compound  case  method  remark  result
amorphous multicomponent oxide with In, Ga and Zn cations in a mole ratio of 1:1:2  O atom (bonded to 3 Ga at 1.85 to 2.00 Å), defect-free quenched configuration #3  r²SCAN with semicore states  such values missed their lab check; a learned potential made the glass  ¹⁷O quadrupole coupling constant (C_Q) 5.49 MHz
amorphous InGaZnO4  O atom (bonded to 1 In, 1 Ga and 2 Zn; to 1 In, 1 Ga and 1 Zn without the defect; 3.79 Å from the defect) at an O vacancy (charge +2; the missing O was bonded to 1 In, 1 Ga and 1 Zn; nearest metals In at 2.1 Å, Ga at 2.3 Å, Zn at 2.4 Å, In at 3.0 Å and In at 3.4 Å)  HSE06 on r²SCAN geometries  such values missed their lab check; a learned potential made the glass  ¹⁷O quadrupole coupling constant (C_Q) 3.82 MHz
a-In-Zn-O (cation ratio In:Zn = 5:1)  O atom (bonded to 3 In and 1 Zn at 2.13 to 2.19 Å), defect-free quenched configuration #2  LAK on r²SCAN geometries  such values missed their lab check; a learned potential made the glass  ¹⁷O quadrupole coupling constant (C_Q) 2.91 MHz
amorphous In-Ga-Zn oxide (In:Ga:Zn = 1:4:1)  O atom (bonded to 2 Ga and 2 Zn at 1.88 to 2.07 Å), defect-free, quenched sample 2  r2SCAN  such values missed their lab check; a learned potential made the glass  ¹⁷O quadrupole coupling constant (C_Q) -2.92 MHz; asymmetry parameter of the nuclear quadrupole interaction 0.73